Simulation summary

r2SCAN predicts that cubic BN (F-43m) with Mg/(Mg+B) = 6.25% (5.3×10²¹ cm⁻³) (periodically doped with neutral impurities, r2SCAN cell parameters from before doping, excluding SOC) (remark: the same calculation in HSE06 missed its lab check) has a computed Eg(doped) − Eg(undoped), taken between host-like band edges of -0.271 eV.

r2SCAN ΔSCF gives Al on Hf's site next to W on Hf's site in monoclinic HfO2 (space group P21/c) (charge +1, atom: W with 7 O at 1.88 to 2.28 Å, part of the defect) (remark: such values missed their lab check, which had only other elements) a W 4f XPS chemical shift vs. W on the Hf site (q = +2) of -0.44 eV, an initial-state contribution to the W 4f core-level shift relative to substitutional W on the Hf site in charge state +2 of -0.48 eV and a final-state screening term in ΔEB(W 4f) relative to W_Hf(q = +2) of 0.04 eV.

r2SCAN+rVV10 predicts that AlN(0001) at 3 F per 4 top-layer Al, in which 4.0 N atoms per nm² have each been replaced by 3 F (1.00 nm² surface cell) (remark: a rebuilt layer, which a real surface needn't reach; from a provisional projection; the polar slab has an unscreened field) has a mean ICOHP for F-Al pairs where the added F binds to 2 Al of -4.79 eV and a mean fluorine–aluminum bond order (ICOBI) for added fluorine bound to 2 Al of 0.36.

HSE06 on r2SCAN geometries gives an O atom (bonded to 3 Ga at 1.82 to 2.15 Å) in Ga2O3 in the amorphous state (sample 7, generated by quenching, no defect introduced) (remark: such values missed their lab check; a learned potential made the glass) a ¹⁷O quadrupole coupling constant (C_Q) of 6.00 MHz.

LC-ωPBE-D3(BJ)/SMD//B3LYP-D4 gives Si-O bond breaking by aqueous F⁻ etchant in the SiF3-OAl(OH)2(H2O) cluster model of Al silicate (microsolvated by 3 extra waters, 1 mol/L etchant, associative route) (remark: this method missed its lab check; the metal has fewer neighbors than in many solids, so may react far more easily than its film; the metal may hold too few waters; forms with a further bridge, which can be much lower, were left out) a ΔG‡ at 25 °C (maximum rise in G from the reactants or any prior minimum) of 34.2 kJ/mol and a log10 of the reaction rate per bond in 1/s from the Eyring equation at 25 °C with 1 M etchant of 6.8.

optB88-vdW//rev-vdW-DF2 predicts that the reaction CCHCHC* → CHCHC* + C* on Al-terminated Ni2Al3(10-11) (remark: the same calculation in rev-vdW-DF2 missed its lab check) has a forward barrier Ea,fwd, referenced to the adsorbed reactant of 1.37 eV.

ωB97M-V//ωB97X-D3(BJ) gives the gas-phase protolysis W((CH3)3CN)2(N(CH3)2)2 + HI → W((CH3)3CN)2(N(CH3)2)I + HN(CH3)2 (remark: this method missed its lab check on transition metals' reaction enthalpies) an enthalpy change of the reaction at 298 K of -68.9 kJ/mol, a reaction Gibbs energy ΔrG at 100 °C and 1 bar of -77.3 kJ/mol, a reaction Gibbs energy ΔrG at 200 °C and 1 bar of -79.7 kJ/mol, a reaction Gibbs energy ΔrG at 300 °C and 1 bar of -82.0 kJ/mol and a reaction Gibbs energy ΔrG at 400 °C and 1 bar of -84.1 kJ/mol.

ωB97M-V/SMD//B3LYP-D4 with 12 explicit outer waters predicts that the complexation reaction [Cr(C6H4O2)(H2O)4]⁺ + C6H4O2²⁻ → [Cr(C6H4O2)2(H2O)2]⁻ + 2 H2O in water (ligand, in any protonation state: catecholate) (remark: this method missed its lab check; the method's mean absolute error on like measurements is 2.5 log units) has a decadic logarithm of the complexation constant at 25 °C of 18.7 and a ΔrG° at 25 °C of -106.6 kJ/mol.

RPBE//r2SCAN+rVV10 gives the reaction O-H* + O-Ti(C5Me5)(OMe)2* → (O)2Ti(C5Me5)(OMe)* + MeOH (later ligand exchange; following O-H* + Ti(C5Me5)(OMe)3 → O-Ti(C5Me5)(OMe)2* + MeOH; the grafted Ti is bonded to one O of the surface) on SiO2 (amorphous, OH coverage 4.1 nm⁻²) (1.45 nm² supercell) (remark: not checked against measurements; may be largely strain; one patch of a glass that a learned potential made) a ΔE_rxn (to separated products) of 0.37 eV, a reaction energy to the adsorbed products, before desorption of 1.17 eV and a ΔE_des (gaseous product) of -0.80 eV.

r2SCAN predicts that an O atom (bonded to 1 In, 1 Ga and 1 Zn; 2.98 Å from the defect) at interstitial H (charge -1; as H on metal; nearest metals Ga at 1.8 Å, Zn at 1.8 Å, Zn at 2.8 Å, In at 2.9 Å and Ga at 3.1 Å) in amorphous In-Ga-Zn-O (In:Ga:Zn = 1:3:2) (remark: such values missed their lab check; a learned potential made the glass; usually not the lowest form at this charge) has a ¹⁷O quadrupole coupling constant (C_Q) of 5.28 MHz and an EFG asymmetry parameter η of 0.84.

PBE0-D3(BJ)//ωB97X-D3(BJ) predicts that the gas-phase ligand exchange TaCp(CO)4 + Al(CH3)3 → Ta(CH3)(CO)4 + Al(CH3)2Cp (remark: not checked against measurements) has an enthalpy change of the reaction at 298 K of 220.7 kJ/mol.

PBEsol on r2SCAN geometries gives Rh-site Si (Si_Rh) in RhAl (space group Pm-3m, no. 221) (chemical-potential range limited by precipitation of the pure elements or by vacancies forming spontaneously, without other compounds as competing phases) (remark: not checked against measurements) a defect formation energy of dissolved Si, Rh-rich chemical potentials, bulk Si reference of 3.37 eV and a defect formation energy of dissolved Si, Al-rich chemical potentials, bulk Si reference of 1.43 eV.

r2SCAN-D4/SMD//B3LYP-D4 gives the Si-N cleavage reaction in the SiN_x wet etch by aqueous HF (model cluster SiF3-NHSiH3) (microsolvated by 6 extra waters, 1 mol/L etchant, associative route) (remark: this method missed its lab check) a Gibbs free energy of the third intermediate (adduct) relative to the separated reactants at 25 °C of -55.7 kJ/mol, a free-energy change at 25 °C on going from the separated reactants to the fourth transition state (in which Si–N breaks and H is transferred) of -23.0 kJ/mol and a Gibbs free energy of the product complex relative to the separated reactants at 25 °C of -58.0 kJ/mol.

LDA gives parallel bilayer MoSi2N4, AbBcBbA BcCaCcB → AbBcBbA CaAbAaC sliding (compressive normal stress of 4 GPa across the layers, letters run bottom to top, capital letters denote anions) (remark: not checked against measurements) a C11 component of the monolayer's 2D stiffness tensor of 560.1 N/m and a C12 component of the monolayer's 2D stiffness tensor of 168.8 N/m.

r2SCAN on HSE06 geometries predicts that the Ge–Ge complex (Ge_La–Ge_La) in A-La2O3 (charge +1, spin 1/2, about C1 symmetry, nucleus: O with 1 Ge at 1.80 Å and 3 La at 2.52 to 2.72 Å, 1.8 Å from the atom with the most spin, mean of 2 alike) (remark: this charge is never the stable one) has a CQ(¹⁷O) of -5.00 MHz and a spin-up minus spin-down electron count in the atom's Voronoi cell of 0.097 electrons.

LAK with a full core hole on r2SCAN geometries gives an O atom (neighbours Ga at 1.84 Å (which has 4 O), Zn at 1.92 Å (4 O), In at 2.07 Å (5 O)) in low-density amorphous InGaZnO4 (5.53 g/cm³) (melt-quench model no. 8, without defects, 1 eV smearing, energy calibration from the experimental ZnO peak position) (remark: not checked against measurements; a learned potential made the glass) a σ_abs at the only O K-edge peak of 1.43 Mb.

RPBE predicts that interfacial diffusion of Cl at the Cu(111)/α-Al2O3(0001) coincidence interface with Al termination (13:4 lattice match, 13.9° rotation, strains of -4.2% and -4.2% in Al2O3) (remark: the same calculation in r2SCAN missed its lab check; an idealized interface; the cell's two interfaces act on each other across the thin layer) has a ΔE_sub of Cl relative to the most stable Cl state there of 0.31 eV.

RPBE//r2SCAN+rVV10 predicts that the reaction W(CO)* + CO(g) → W(CO)2* at the added W atom (originally bonded to 4 W) on adatom-bearing W(110) (1.77 nm² surface cell) (remark: not checked against measurements; a state may be metastable) has a ligand-uptake reaction energy of -1.93 eV.

rev-vdW-DF2 predicts that an adsorbed Sn4 cluster on the basal plane of monolayer 1T-HfS2 (without surface reaction) (remark: the same calculation in r2SCAN+rVV10 missed its lab check) has an energy change on going from the flat-lying to the heaped or upright form of 1.00 eV.

ωB97X-D3(BJ) predicts that the TS for the homogeneous vapor-phase exchange of ligands that converts TiHI3 and SiH4 into TiH2I2 and SiH3I (singlet pathway) has a r(Si–I) for the bond being formed of 2.67 Å and a Mayer bond order of the incipient Si···I bond of 0.66.

PW6B95-D3(BJ)//ωB97X-D3(BJ) gives the product complex of the gas-phase ligand exchange Pt(MeCp)(CH3)3 + Al(C2H5)3 → Pt(C2H5)(MeCp)(CH3)2 + Al(C2H5)2(CH3) (singlet) (remark: not checked against measurements) an enthalpy change from the free reactants at 298 K of -46.2 kJ/mol.

optB88-vdW//rev-vdW-DF2 predicts that CoH(PF3)4_ads → CoH(PF3)3_ads + PF3_ads on the Co/Si-terminated (100) face of CoSi (areal density of preadsorbed Si = 15.4 nm⁻²) (surface cell area 1.56 nm²) (remark: this method puts whole depositions too far uphill; the layer is metastable) has a reaction energy with each species adsorbed separately of -0.50 eV.

HSE06 on r2SCAN geometries predicts that an In atom (bonded to 6 O; 3.97 Å from the defect) at an O vacancy holding one H (charge +1; as H on metal; the missing O was bonded to 2 In and 1 Ga; nearest metals Ga at 1.7 Å, In at 2.4 Å, In at 2.6 Å, In at 3.3 Å and In at 3.6 Å) in amorphous In-Ga-Zn-O (In:Ga:Zn = 4:1:1) (remark: such values missed their lab check, which had only other elements; a learned potential made the glass) has a ¹¹⁵In quadrupolar coupling constant C_Q of 295 MHz.

r2SCAN gives PtSi (space group Pnma, no. 62) (MnP prototype, b < a < c setting, pure shear stress on (101) along [010], other strains free to relax) (remark: in r2SCAN the structure is unstable, or nearly so, even before it's strained) a volume strain εV under 1.4% applied shear strain of 0.0 %, a volume strain εV under 3.5% applied shear strain of 0.1 %, a volume strain εV under 7% applied shear strain of 0.4 %, a volume strain εV under 10.5% applied shear strain of 0.9 %, a volume strain εV under 12.2% applied shear strain of 1.3 % and a volume strain εV under 14% applied shear strain of 1.8 %.